When the Ru(C₂H₅) + O → Ru(C₂H₄) + OH reaction with all species adsorbed on Ru(10-11) is calculated with rev-vdW-DF2 (remark: this method missed its lab check), the E_act vs. separately adsorbed reactants is 0.97 eV.
We ran RPBE//rev-vdW-DF2 on the reaction Mo(N(CH3)2)4* + O* → Mo(CH3NCH2)(N(CH3)2)3* + OH* on Mo(110) precovered with 9.1 O per nm² (1.75 nm² cell) and found that its E_act vs. separately adsorbed reactants is 1.29 eV.
When the reaction MoO2Cl2* + Si* → MoO2Cl* + SiCl* on Si-terminated hexagonal MoSi2(10-11) is calculated with r²SCAN+rVV10//rev-vdW-DF2 (remark: the same calculation in rev-vdW-DF2 missed its lab check), the E_act vs. separately adsorbed reactants is 1.24 eV.
When the reaction Rh(CH2CHCHCH2)(Cp)* + O* → Rh(CH2CHCCH2)(Cp)* + OH* on Rh(111) is calculated with r²SCAN+rVV10//rev-vdW-DF2 (remark: the same calculation in rev-vdW-DF2 missed its lab check; the slab's lower magnetic state isn't used), the E_act vs. separately adsorbed reactants is 1.71 eV.
When the reaction CH3CH2C(O)CHCHCHCH* + O* → CH3CHC(O)CHCHCHCH* + OH* on Ir(111) is calculated with r²SCAN+rVV10//rev-vdW-DF2 (remark: the same calculation in rev-vdW-DF2 missed its lab check; the barrier may be too low, as DFT didn't follow the whole path), the E_act vs. separately adsorbed reactants is 0.89 eV.
When the reaction N(CH3)2* + HI* → HN(CH3)2* + I* on W(110) is calculated with r²SCAN+rVV10//rev-vdW-DF2 (remark: the same calculation in rev-vdW-DF2 missed its lab check), the E_act vs. separately adsorbed reactants is 0.53 eV.